Computed values

Crystal & Space group & System & measured & Theory & Bulk modulus K [GPa] \\
\hline
ordered AlZrSe$_{1.5}$S$_{1.5}$ & Pm & - & - & DFT-r2SCAN & 48 \\
Pt$_3$Ag$_2$Cu$_2$ & C2/m & - & - & DFT-PBEsol & 195 \\
ordered Mo$_{0.5}$W$_{0.5}$S$_{1.25}$Te$_{0.75}$ & P3m1 & - & - & rVV10 & 53 \\
PdIn$_2$ & I4/mcm & - & - & DFT-HSE06 & 83 \\
InPbTe$_2$ & P4/mmm & - & - & SevenNet-0 (machine-learned potential) & 38 \\
NiOBr & Pmmn & at the lattice parameters of TiOBr & - & rVV10 & 23 \\
BaSrMgLaTe$_4$ & P2/m & - & - & DFT-PBEsol & 43 \\
NiSn$_2$ & Fmmm & - & - & SevenNet-0 (machine-learned potential) & 103 \\
HfFeNiSi$_2$ & I$\bar{4}$m2 & - & - & PET-OMat-S (machine-learned potential) & 188 \\
LiCN & Pmmn & - & - & DFT-PBEsol & 33 \\
SrCa$_4$MgSe$_6$ & C2/m & - & - & SevenNet-0+D3(BJ) (machine-learned potential) & 53 \\
NiPtSi$_4$ & P2$_1$2$_1$2 & at the lattice parameters of NiPtGe$_4$ & - & DFT-r2SCAN & 83 \\
CaRhCoP2 & I-4m2 & - & - & DFT-PBEsol & 130 \\
PtNi$_3$Al$_4$ & Im$\bar{3}$m & - & - & DFT-HSE06 & 177 \\
PdNiCuSb & Pmmm & - & - & DFT (LDA) & 179 \\
Al$_5$PtPd$_2$ & I4/mmm & - & - & DFT-r2SCAN & 154 \\
InAlPSb & P-4m2 & - & - & PET-MAD-S 1.6 (machine-learned potential) & 58 \\
K$_2$Te$_5$ & C2/m & - & - & DFT (LDA) & 26 \\
F7Na3Ru & Cm & - & - & DFT-PBEsol & 29 \\
MgSr & Pm$\bar{3}$m & - & - & DFT-r2SCAN & 21 \\
face-centered cubic Pt & - & - & bulk modulus 278.3 GPa (fcc) & EAM (force field) & 281 \\
Ni$_5$Au$_2$Sb & I4/mmm & at the lattice parameters of Ni$_5$Mn$_2$Sb & - & DFT-PBEsol & 326 \\
Zr$_3$MnAl$_3$Si$_2$ & P$\bar{6}$2m & - & - & DFT-HSE06 & 137 \\
V$_2$Pd$_3$Pt$_3$ & Fmmm & - & - & DFT-PBEsol & 244 \\